Calculations on interstitial H near SiO$_{2}$ on Si-strained Si$_{0.75}$Ge$_{0.25}$(001) (amorphous SiO$_{2}$ layer, 1.9 Å away from interface 2, bonded to 1 oxygen when the charge is +1 and to 1 silicon when it is -1) with HSE (remark: one site in one model; a metastable level; a lower state of another sort isn't counted; the H stays a proton, with its electrons on the stack's own atoms; this method missed its lab check; includes rebonding) yield a vertical charge transition level above the Si$_{0.75}$Ge$_{0.25}$ VBM (charge 0 → +1) of -0.02 eV, a relaxation energy after the vertical transition from charge 0 to +1 of 0.76 eV and a mass-weighted structural difference between the equilibrium geometries in charge states +1 and 0 of 5.8 amu^½ Å.

Calculations on a Ge vacancy near the interface of pseudomorphic Si0.75Ge0.25 on Si(001) (7.6 Å into the Si0.75Ge0.25 from interface 1, at a site bonded to 2 Ge + 2 Si) with HSE (remark: one site in one model; a nearby site is lower; a lower state of another sort isn't counted; this method missed its lab check; includes rebonding) yield a vertical charge transition level above the Si$_{0.75}$Ge$_{0.25}$ VBM (charge -1 → -2) of 0.98 eV, a relaxation energy after the vertical transition from charge -1 to -2 of 0.41 eV, a vertical charge transition level above the Si$_{0.75}$Ge$_{0.25}$ VBM (charge -2 → -1) of 0.40 eV, a relaxation energy after the vertical transition from charge -2 to -1 of 0.18 eV and a mass-weighted structural difference between the equilibrium geometries in charge states -1 and -2 of 7.3 amu^½ Å.